At the PBE level, a neutral Te-on-Hg antisite defect in CdHgTe₂ (space group P4̄m2) (32-atom cell, from the pure elements) shows a formation energy E_f of 1.4 eV.